{"compound": "InGa3Se3S", "space_group": "P3m1", "system": "As substituting for Se (site 1 of 3), 1 in 12", "method": "r2SCAN+D4", "remark": "doubtful: the moment doesn't fit the electron count, so bands are partly filled on this k-mesh", "total spin magnetic moment of the cell [μ_B]": 0.556, "largest atomic spin magnetic moment [μ_B]": 0.070}
{"compound": "In3PAs2", "space_group": "I-4m2", "system": "neutral Vac_As, under -1.5% of biaxial strain in the (001) plane, 30-atom cell", "method": "revPBE", "remark": "doubtful: the moment doesn't fit the electron count, so bands are partly filled on this k-mesh", "total spin magnetic moment of the cell [μ_B]": 0.636, "largest atomic spin magnetic moment [μ_B]": 0.071}